Simulation summary

* Ta2NbC3 [Immm]: MACE-MPA-0 (machine-learned potential) shear modulus (Hill average) 206.1 GPa, Young's modulus (Hill average) 521.0 GPa, Poisson's ratio (Hill average) 0.264, longitudinal speed of sound in a polycrystal 7.307 km/s, transverse speed of sound in a polycrystal 4.136 km/s, elastic Debye temperature 610.6 K
* trigonal ZnBaLiF₆ [P312]: PBEsol shear modulus (Hill average) 18.11 GPa, Young's modulus (Hill average) 48.60 GPa, elastic constant C11 71.86 GPa, elastic constant C12 40.22 GPa, elastic constant C13 39.38 GPa, elastic constant C33 79.14 GPa